When yttrium incorporated on the boron sublattice (Y_B) in cubic boron phosphide (uncharged defect, yttrium relaxed away from the ideal site) is calculated with r2SCAN, the displacement of Y from the lattice site is 0.85 Å.